DFT results

Calculations on Sr4Ca4Mn7TiO24 (Cm) with r2SCAN+U yield a N_v at room temperature of 9.3e+19 per cm³, an energy separation to the next valence band of the same spin of 0.02 eV and a depth of the opposite-spin valence-band top below the VBM of 0.05 eV.

With r2SCAN+U, we obtain for Sr2La2MgMnO8 (C2/m) an average QTAIM atomic volume of Sr of 16.2 Å3, an average QTAIM atomic volume of La of 17.9 Å3, an average QTAIM atomic volume of Mg of 4.2 Å3, an average QTAIM atomic volume of Mn of 6.6 Å3 and an average QTAIM atomic volume of O of 13.3 Å3.

With DFT-r2SCAN, we obtain for Y₄CuPSe₂ (P2/m, no. 10) a DOS at E_F of 0.54 per eV per atom.

With DFT-r2SCAN, we obtain for NbCrB (Pnma, no. 62) an electric field gradient (EFG) V_zz at niobium nuclei of 1.87 ×10²¹ V/m², an EFG asymmetry (Nb) of 0.63, a size of the Nb NMR quadrupolar coupling C_Q of 14.4 MHz, a highest zero-field quadrupole resonance frequency of the Nb nuclei of 2.33 MHz, an electric field gradient (EFG) V_zz at chromium nuclei of 2.97 ×10²¹ V/m² and an EFG asymmetry (Cr) of 0.35.